{"compound": "monoclinic HfSnGe₂O₈", "space_group": "C2/m, monoclinic", "system": "N on the O site (next to 1 Ge, 1 Hf and 1 Sn), substituted fraction x = 1/24", "method": "r²SCAN", "net spin magnetic moment per cell [μ_B]": 1, "largest local spin magnetic moment μ_spin [μ_B]": 0.676}
{"compound": "CuMoO₄-III", "system": "H on the O site (next to 1 Cu and 2 Mo), with 12.5% hydrogen", "method": "mBEEF", "remark": "not the ground state", "net spin magnetic moment per cell [μ_B]": 1, "largest local spin magnetic moment μ_spin [μ_B]": 0.546}
{"compound": "tetragonal AgGaTe₂", "space_group": "I4̄2d, tetragonal", "system": "Zr on the Ag site, substituted fraction x = 1/8", "method": "r²SCAN", "remark": "doubtful: the moment doesn't fit the electron count, so bands are partly filled on this k-mesh", "net spin magnetic moment per cell [μ_B]": 1.815, "largest local spin magnetic moment μ_spin [μ_B]": 0.949}
{"compound": "rhombohedral Mg₂ZnWO₆", "space_group": "R3, rhombohedral", "system": "Ag on the Mg site (site 2 of 2), substituted fraction x = 1/8", "method": "GGA-PBEsol", "net spin magnetic moment per cell [μ_B]": 1, "largest local spin magnetic moment μ_spin [μ_B]": 0.410}
{"compound": "orthorhombic Rb₂Co₂NiS₄", "space_group": "Fmmm, orthorhombic", "system": "neutral Ni-site vacancy, 36-site supercell", "method": "r²SCAN", "net spin magnetic moment per cell [μ_B]": 10, "largest local spin magnetic moment μ_spin [μ_B]": 1.226}
{"compound": "tetragonal SrTiO₃", "space_group": "I4/mcm, tetragonal", "system": "K on the Ti site, substituted fraction x = 1/8", "method": "GGA-PBEsol", "net spin magnetic moment per cell [μ_B]": 2.961, "largest local spin magnetic moment μ_spin [μ_B]": 0.290}
{"compound": "orthorhombic FrAuSe", "space_group": "Cmcm, orthorhombic", "system": "neutral Au-site vacancy, 24-site supercell", "method": "r²SCAN", "remark": "doubtful: the moment doesn't fit the electron count, so bands are partly filled on this k-mesh", "net spin magnetic moment per cell [μ_B]": 0.778, "largest local spin magnetic moment μ_spin [μ_B]": 0.101}
{"compound": "triclinic KAgCdSe₂", "space_group": "P1̄, triclinic", "system": "Bi on the Se site, substituted fraction x = 1/12", "method": "SOGGA11", "net spin magnetic moment per cell [μ_B]": 0.999, "largest local spin magnetic moment μ_spin [μ_B]": 0.227}
{"compound": "monoclinic Cd₂HgS₃", "space_group": "Cm, monoclinic", "system": "neutral Cd-site vacancy (site 2 of 4), 36-site supercell", "method": "r²SCAN", "remark": "doubtful: the moment doesn't fit the electron count, so bands are partly filled on this k-mesh", "net spin magnetic moment per cell [μ_B]": 0.501, "largest local spin magnetic moment μ_spin [μ_B]": 0.069}
{"compound": "gamma-Na₂MoO₄", "system": "Nb on the Mo site, substituted fraction x = 1/4", "method": "r2SCAN+rVV10", "net spin magnetic moment per cell [μ_B]": 1, "largest local spin magnetic moment μ_spin [μ_B]": 0.227}
{"compound": "tetragonal FeAlO₄", "space_group": "I4₁md, tetragonal", "system": "neutral Al-site vacancy, 36-site supercell", "method": "r²SCAN", "remark": "not the ground state; doubtful: the moment doesn't fit the electron count, so bands are partly filled on this k-mesh", "net spin magnetic moment per cell [μ_B]": 19.67, "largest local spin magnetic moment μ_spin [μ_B]": 2.219}
{"compound": "rhombohedral CaGeO₃", "space_group": "R3̄, rhombohedral", "system": "neutral Ge-site vacancy, 40-site supercell", "method": "PBEsol+SOC", "remark": "doubtful: the moment doesn't fit the electron count, so bands are partly filled on this k-mesh", "net spin magnetic moment per cell [μ_B]": 2.675, "largest local spin magnetic moment μ_spin [μ_B]": 0.497, "maximum on-site orbital magnetic moment (absolute value) [μ_B]": 0.004}
{"compound": "SrCaGe", "space_group": "P4/nmm", "system": "Y substituting for Ca, 1 in 8", "method": "HSE", "remark": "doubtful: a missing or small moment may come from starting with too little spin, or none", "net spin magnetic moment per cell [μ_B]": 0.000, "largest local spin magnetic moment μ_spin [μ_B]": 0.000}
{"compound": "monoclinic TiS₃", "space_group": "P2₁/m, monoclinic", "system": "Ir on the S site (site 2 of 3), substituted fraction x = 1/24", "method": "r2SCAN+D3(BJ)-ATM", "net spin magnetic moment per cell [μ_B]": 0.999, "largest local spin magnetic moment μ_spin [μ_B]": 0.565}
{"compound": "LiCd2GaS4", "space_group": "I-42m", "system": "neutral Cd vacancy, 32-atom cell", "method": "GGA-PBEsol", "remark": "doubtful: the moment doesn't fit the electron count, so bands are partly filled on this k-mesh", "net spin magnetic moment per cell [μ_B]": 1.829, "largest local spin magnetic moment μ_spin [μ_B]": 0.208}
{"compound": "Mn3B2O6", "space_group": "Pnnm", "system": "S substituting for O (site 1 of 2), 1 in 24", "method": "AM05+U", "remark": "not the ground state", "net spin magnetic moment per cell [μ_B]": 60, "largest local spin magnetic moment μ_spin [μ_B]": 4.674}